Simulation summary

r²SCAN+rVV10 with HSE06 band edges gives monolayer GaS on PdTe2 (remark: this method failed a lab check: a barrier's change between two contacts, against spectra) an electron barrier of 1.114 eV and a hole barrier of 2.161 eV. r²SCAN+rVV10 gives Cu(111) [Fm-3m] on top of Nd2O2Se(0001) [P-3m1] a shortest distance across of 2.13 Å and an interface dipole of 1.49 eV. r²SCAN+rVV10 with HSE06 band edges gives the GeS(001) [Pnma]/MgSc2S4(110) [Fd-3m] interface a valence offset (film less substrate) of 1.48 eV and a conduction offset (film less substrate) of 0.56 eV. r²SCAN+rVV10 predicts that CrB(010) [Cmcm] on top of ScAl3(100) [Pm-3m] has a work of separation of 5.40 J/m², a shortest distance across of 2.30 Å and a contact potential of -0.12 eV.